First-principles data

We ran BEEF-vdW on D03 Fe3Ge (+2.4% strain along the [111] axis, no transverse cell relaxation) and found that its theoretical bandgap is 0.00 eV. When MgMnCu4Si2S8 (Pm, monoclinic) is calculated with AM05+U+SOC, the theoretical bandgap is 2.15 eV. When RbTaF6 (rubidium hexafluorotantalate) (Fm-3m, cubic) (+3% axial strain in the [111] direction) is calculated with evGW0@r²SCAN, the theoretical bandgap is 11.97 eV. We ran HSEsol on GaBNP (Pmc2_1, orthorhombic) (-1.2% axial strain in the [100] direction) and found that its theoretical bandgap is 1.23 eV. We ran TPSSh on BeCdO2 (I-42d, tetragonal) (pressurized to 1.5 GPa) and found that its theoretical bandgap is 2.32 eV. When InGa3Te3S (P3m1, trigonal) is calculated with rVV10, the theoretical bandgap is 0.20 eV. We ran hybrid DFT (HSE06) on Pt2IrZn (Cmmm, orthorhombic) (in the Pt2NiZn lattice) and found that its theoretical bandgap is 0.00 eV. When TlInSeCl6 (I-4, tetragonal) (-2.4% axial strain in the [001] direction) is calculated with HLE17, the theoretical bandgap is 2.20 eV.